compound & space group & system & experiment & method & result \\
\hline
Zr2TiSSe5 & Cm & - & - & r²SCAN+D3(BJ) & wavenumber of the lowest-lying optical phonon at the Brillouin zone centre (negative if imaginary) 49.09 cm^-1 \\
ZrS2 & R-3m & - & ZrS2 (C6 (CdI2 type), P-3m1): density = 3.87 g/cm³ (298 K) & rVV10 & volumetric mass density 3.696 g/cm³; mean nearest-neighbour (NN) spacing 2.588 Å; lattice parameter along the a axis 3.705 Å; lattice parameter c 52.84 Å; average distance from the Zr site to its 6 nearest neighbors 2.588 Å \\
Ta2Cu & I4/mmm & on the lattice of Ta2Pt & - & r2SCAN meta-GGA & computed energy band gap 0.00 eV \\
HfPd6Zn & P4/mmm & - & - & DFT-LDA & atomic volume 14.4 Å³/atom \\